Relaxed structures from a DFT study of CdSe (P63mc); wurtzite structure, in tension along [0001]

They can include metastable forms, forms that only their symmetry keeps from distorting, and reference structures, such as a clean host or a free molecule. Many lattices were held, and may come from another functional.

The crystal (CdSe), relaxed in r2SCAN with its tensile strain held at 1% and its other strains free:
{"group": "P6_3mc", "cell": {"a": 4.323, "c": 7.146}, "sites": [["Cd", "2b", "1/3", "2/3", 0.0019], ["Se", "2b", "1/3", "2/3", 0.3751]]}

The crystal (CdSe), relaxed in r2SCAN with its tensile strain held at 2.5% and its other strains free:
{"group": "P6_3mc", "cell": {"a": 4.304, "c": 7.252}, "sites": [["Cd", "2b", "1/3", "2/3", 0.0039], ["Se", "2b", "1/3", "2/3", 0.3731]]}

The crystal (CdSe), relaxed in r2SCAN with its tensile strain held at 5% and its other strains free:
{"group": "P6_3mc", "cell": {"a": 4.272, "c": 7.429}, "sites": [["Cd", "2b", "1/3", "2/3", 0.0067], ["Se", "2b", "1/3", "2/3", 0.3703]]}

The crystal (CdSe), relaxed in r2SCAN with its tensile strain held at 7.5% and its other strains free:
{"group": "P6_3mc", "cell": {"a": 4.243, "c": 7.606}, "sites": [["Cd", "2b", "1/3", "2/3", 0.0087], ["Se", "2b", "1/3", "2/3", 0.3683]]}

The crystal (CdSe), relaxed in r2SCAN with its tensile strain held at 10% and its other strains free:
{"group": "P6_3mc", "cell": {"a": 4.219, "c": 7.782}, "sites": [["Cd", "2b", "1/3", "2/3", 0.0101], ["Se", "2b", "1/3", "2/3", 0.3669]]}

The crystal (CdSe), relaxed in r2SCAN with its tensile strain held at 12.5% and its other strains free:
{"group": "P6_3mc", "cell": {"a": 4.199, "c": 7.959}, "sites": [["Cd", "2b", "1/3", "2/3", 0.0107], ["Se", "2b", "1/3", "2/3", 0.3663]]}

The crystal (CdSe), relaxed in r2SCAN with its tensile strain held at 15% and its other strains free:
{"group": "P6_3mc", "cell": {"a": 4.192, "c": 8.136}, "sites": [["Cd", "2b", "1/3", "2/3", 0.0093], ["Se", "2b", "1/3", "2/3", 0.3677]]}

The crystal (CdSe), relaxed in r2SCAN with its tensile strain held at 17.5% and its other strains free:
{"group": "P6_3mc", "cell": {"a": 4.194, "c": 8.313}, "sites": [["Cd", "2b", "1/3", "2/3", 0.0064], ["Se", "2b", "1/3", "2/3", 0.3706]]}

The crystal (CdSe), relaxed in r2SCAN with its tensile strain held at 20% and its other strains free:
{"group": "P6_3mc", "cell": {"a": 4.226, "c": 8.49}, "sites": [["Cd", "2b", "1/3", "2/3", 0.9987], ["Se", "2b", "1/3", "2/3", 0.3783]]}

The crystal (CdSe), relaxed in r2SCAN with its tensile strain held at 18.75% and its other strains free:
{"group": "P6_3mc", "cell": {"a": 4.208, "c": 8.401}, "sites": [["Cd", "2b", "1/3", "2/3", 0.0029], ["Se", "2b", "1/3", "2/3", 0.3741]]}

The crystal (CdSe), relaxed in r2SCAN with its tensile strain held at 18.12% and its other strains free:
{"group": "P6_3mc", "cell": {"a": 4.201, "c": 8.357}, "sites": [["Cd", "2b", "1/3", "2/3", 0.0046], ["Se", "2b", "1/3", "2/3", 0.3724]]}

The crystal (CdSe), relaxed in r2SCAN with its tensile strain held at 16.47% and its other strains free:
{"group": "P6_3mc", "cell": {"a": 4.193, "c": 8.24}, "sites": [["Cd", "2b", "1/3", "2/3", 0.0076], ["Se", "2b", "1/3", "2/3", 0.3694]]}

The crystal (CdSe), relaxed in PBEsol with its tensile strain held at 1% and its other strains free:
{"group": "P6_3mc", "cell": {"a": 4.288, "c": 7.093}, "sites": [["Cd", "2b", "1/3", "2/3", 0.0021], ["Se", "2b", "1/3", "2/3", 0.3749]]}

The crystal (CdSe), relaxed in PBEsol with its tensile strain held at 2.5% and its other strains free:
{"group": "P6_3mc", "cell": {"a": 4.269, "c": 7.199}, "sites": [["Cd", "2b", "1/3", "2/3", 0.004], ["Se", "2b", "1/3", "2/3", 0.373]]}

The crystal (CdSe), relaxed in PBEsol with its tensile strain held at 5% and its other strains free:
{"group": "P6_3mc", "cell": {"a": 4.237, "c": 7.374}, "sites": [["Cd", "2b", "1/3", "2/3", 0.0068], ["Se", "2b", "1/3", "2/3", 0.3702]]}

The crystal (CdSe), relaxed in PBEsol with its tensile strain held at 7.5% and its other strains free:
{"group": "P6_3mc", "cell": {"a": 4.208, "c": 7.55}, "sites": [["Cd", "2b", "1/3", "2/3", 0.009], ["Se", "2b", "1/3", "2/3", 0.368]]}

The crystal (CdSe), relaxed in PBEsol with its tensile strain held at 10% and its other strains free:
{"group": "P6_3mc", "cell": {"a": 4.182, "c": 7.725}, "sites": [["Cd", "2b", "1/3", "2/3", 0.0105], ["Se", "2b", "1/3", "2/3", 0.3665]]}

The crystal (CdSe), relaxed in PBEsol with its tensile strain held at 12.5% and its other strains free:
{"group": "P6_3mc", "cell": {"a": 4.161, "c": 7.901}, "sites": [["Cd", "2b", "1/3", "2/3", 0.0113], ["Se", "2b", "1/3", "2/3", 0.3657]]}

The crystal (CdSe), relaxed in PBEsol with its tensile strain held at 15% and its other strains free:
{"group": "P6_3mc", "cell": {"a": 4.151, "c": 8.077}, "sites": [["Cd", "2b", "1/3", "2/3", 0.0105], ["Se", "2b", "1/3", "2/3", 0.3665]]}

The crystal (CdSe), relaxed in PBEsol with its tensile strain held at 20% and its other strains free:
{"group": "P6_3mc", "cell": {"a": 4.182, "c": 8.428}, "sites": [["Cd", "2b", "1/3", "2/3", 0.0012], ["Se", "2b", "1/3", "2/3", 0.3758]]}

The crystal (CdSe), relaxed in PBEsol with its tensile strain held at 18.75% and its other strains free:
{"group": "P6_3mc", "cell": {"a": 4.162, "c": 8.34}, "sites": [["Cd", "2b", "1/3", "2/3", 0.0054], ["Se", "2b", "1/3", "2/3", 0.3716]]}

The crystal (CdSe), relaxed in PBEsol with its tensile strain held at 18.12% and its other strains free:
{"group": "P6_3mc", "cell": {"a": 4.156, "c": 8.296}, "sites": [["Cd", "2b", "1/3", "2/3", 0.0068], ["Se", "2b", "1/3", "2/3", 0.3702]]}

The crystal (CdSe), relaxed in PBEsol with its tensile strain held at 17.5% and its other strains free:
{"group": "P6_3mc", "cell": {"a": 4.154, "c": 8.252}, "sites": [["Cd", "2b", "1/3", "2/3", 0.0078], ["Se", "2b", "1/3", "2/3", 0.3692]]}

The crystal (CdSe), relaxed in PBEsol with its tensile strain held at 16.81% and its other strains free:
{"group": "P6_3mc", "cell": {"a": 4.151, "c": 8.204}, "sites": [["Cd", "2b", "1/3", "2/3", 0.0089], ["Se", "2b", "1/3", "2/3", 0.3681]]}

The crystal (CdSe), relaxed in RPBE with its tensile strain held at 1% and its other strains free:
{"group": "P6_3mc", "cell": {"a": 4.433, "c": 7.328}, "sites": [["Cd", "2b", "1/3", "2/3", 0.0016], ["Se", "2b", "1/3", "2/3", 0.3754]]}

The crystal (CdSe), relaxed in RPBE with its tensile strain held at 2.5% and its other strains free:
{"group": "P6_3mc", "cell": {"a": 4.416, "c": 7.437}, "sites": [["Cd", "2b", "1/3", "2/3", 0.0032], ["Se", "2b", "1/3", "2/3", 0.3738]]}

The crystal (CdSe), relaxed in RPBE with its tensile strain held at 5% and its other strains free:
{"group": "P6_3mc", "cell": {"a": 4.391, "c": 7.618}, "sites": [["Cd", "2b", "1/3", "2/3", 0.0051], ["Se", "2b", "1/3", "2/3", 0.3719]]}

The crystal (CdSe), relaxed in RPBE with its tensile strain held at 7.5% and its other strains free:
{"group": "P6_3mc", "cell": {"a": 4.366, "c": 7.799}, "sites": [["Cd", "2b", "1/3", "2/3", 0.0063], ["Se", "2b", "1/3", "2/3", 0.3707]]}

The crystal (CdSe), relaxed in RPBE with its tensile strain held at 10% and its other strains free:
{"group": "P6_3mc", "cell": {"a": 4.352, "c": 7.981}, "sites": [["Cd", "2b", "1/3", "2/3", 0.006], ["Se", "2b", "1/3", "2/3", 0.371]]}

The crystal (CdSe), relaxed in RPBE with its tensile strain held at 15% and its other strains free:
{"group": "P6_3mc", "cell": {"a": 4.355, "c": 8.343}, "sites": [["Cd", "2b", "1/3", "2/3", 0.999], ["Se", "2b", "1/3", "2/3", 0.378]]}

The crystal (CdSe), relaxed in RPBE with its tensile strain held at 13.75% and its other strains free:
{"group": "P6_3mc", "cell": {"a": 4.347, "c": 8.253}, "sites": [["Cd", "2b", "1/3", "2/3", 0.0021], ["Se", "2b", "1/3", "2/3", 0.3749]]}

The crystal (CdSe), relaxed in RPBE with its tensile strain held at 12.5% and its other strains free:
{"group": "P6_3mc", "cell": {"a": 4.346, "c": 8.162}, "sites": [["Cd", "2b", "1/3", "2/3", 0.0041], ["Se", "2b", "1/3", "2/3", 0.3729]]}
